Computed values

tetragonal ytterbium scandium rhodium telluride YbScRh₂Te₂ in P4̄m2, No. 115 (under biaxial strain of +1% in the (001) plane) was studied in DFT-r2SCAN, where its a-axis lattice constant equals 4.542 Å, its c-axis length equals 6.342 Å, its D_calc equals 8.619 g cm⁻³, its average nearest-neighbour interatomic distance equals 2.747 Å, its shortest Rh nearest-neighbour distance equals 2.698 Å and its largest Rh–ligand distance in the first coordination shell equals 2.845 Å.

Within r2SCAN+rVV10, rhombohedral SnP (tin monophosphide) in R3̄m, No. 166 is found to have a V/N of 26.9 Å³/atom.

Within DFT-r2SCAN, higher manganese silicide Mn₄Si₇ (+1.6% [001] uniaxial strain) (remark: without LO-TO splitting) is found to have a maximum zone-center phonon frequency (no LO-TO splitting) of 543 cm⁻¹.

Within DFT (LDA), tetragonal neptunium palladium silicide NpPd₂Si₂ in I4/mmm, No. 139 is found to have a largest local magnetic moment (spin contribution) of 3.358 μB.